Computed values

crystal; system; theory; remark; isotropic ¹⁴N hyperfine coupling a [MHz]; axial ¹⁴N hyperfine coupling b (A∥ = a + 2b) [MHz]
bixbyite In2O3; N_O center, charge +3, spin 1, about C1 symmetry, nucleus: N with 1 O at 1.26 Å and 1 In at 2.32 Å, part of the defect and with the most spin; r2SCAN on HSE06 geometries; in a test radical the isotropic part was over 25% off the all-electron value; 35.9; -17.3